formula & space group & system & theory & result \\
\hline
tetragonal MgCdZn2Se4 & #82 & - & hybrid DFT (HSE06) & volume per atom 25 Å³ per atom \\
cubic Y3AlN & #221 & - & r²SCAN+rVV10 & theoretical band gap 0.0 eV \\
tetragonal Ag8Cu8Zn8Sn7OsSe32 & #82 & - & r²SCAN+rVV10 & mass density 5.88 g/cm3; energy above the lowest-energy combination of other phases 56 meV per atom; energy of cohesion 3.37 eV per atom \\
BiInO2 & P63/mmc & - & DFT (r2SCAN) & area fraction of {0001} facets in the Wulff shape 0.5 % \\
CrVO4-type VPO4 & - & - & hybrid DFT (HSE06) & theoretical direct band gap 3.21 eV; mass density 3.75 g/cm3; energy above the lowest-energy combination of other phases -58 meV per atom \\
tetragonal BaTl8 & #139 & - & r²SCAN+rVV10, from the elastic constants & longitudinal sound velocity v_l (polycrystalline average) 2.14 km s⁻¹; polycrystalline transverse sound velocity 0.99 km s⁻¹; elastic Debye temperature 105 K \\
orthorhombic SrPdCd4 & #51 & (001) slab & DFT (r2SCAN) & work function φ 2.9 eV \\
orthorhombic ZnGeAsP & #24 & - & hybrid DFT (HSE06) & formation energy from the elements -0.2 eV per atom \\
D03 Ta3W & #225 & (111) slab & DFT (r2SCAN) & work function φ 3.9 eV \\
chalcopyrite CuGaS2 & - & - & HSE06+D3 & net magnetic moment μ 0.0 μB per atom \\
orthorhombic TaNbO5 & #62 & - & DFT (r2SCAN) & depth of the hole polaron level 1.95 eV; STH binding energy 0.691 eV \\
hexagonal ZrMn6Ge6 & #191 & - & DFT (r2SCAN) & mass density 7.74 g/cm3; energy above the lowest-energy combination of other phases 4 meV per atom; energy of cohesion 4.00 eV per atom; density of states at the Fermi level 0.27 per eV per atom \\
cubic Pr7ZrNi8Bi8 & #216 & - & hybrid DFT (HSE06) & mass density 9.41 g/cm3; energy above the lowest-energy combination of other phases 19 meV per atom \\
LaAuO3 & Pbcm & - & DFT-PBEsol & formation energy from the elements -2.0 eV per atom \\
Y2Hf2N3 & C2/m & - & DFT-PBEsol & bulk modulus B 167 GPa \\
hexagonal Sr4Pd5Zn3 & #187 & - & revTPSS & net magnetic moment μ 0.0 μB per atom \\